DFT results

Calculations on monoclinic Au2ZnSnSTe3 (space group Cm) with r²SCAN yield a near-Fermi-level density of states (DOS, window half-width ≈ 0.2 eV) of 0.087 states/eV per atom.
Calculations on La2PdCuGe2 (space group P-6m2) (+2.4% uniaxial strain along [1-100]) with optB88-vdW yield a near-Fermi-level density of states (DOS, window half-width ≈ 0.2 eV) of 0.623 states/eV per atom.
Calculations on monoclinic InSb3P2As2 (space group Cm) (with the lattice vectors of InGa3P2As2) with GAM yield a near-Fermi-level density of states (DOS, window half-width ≈ 0.2 eV) of 0.344 states/eV per atom.
With optB86b-vdW, we obtain for tetragonal TaZnAl (space group P4/nmm) a near-Fermi-level density of states (DOS, window half-width ≈ 0.2 eV) of 0.485 states/eV per atom.